Computed values

r2SCAN gives LiPdRhF6 (P-31c) a CBM effective mass of 17.00 m_e. r2SCAN+rVV10 gives K2PtCl6-type cesium hexachlorotechnetate(IV) a CBM effective mass of 3.50 m_e. r2SCAN predicts that monoclinic K2BaS12O12 (P2/c) has a CBM effective mass of 12.00 m_e. r2SCAN+U+rVV10 gives monoclinic RbCoFeCl6 (C2) a CBM effective mass of 28.00 m_e.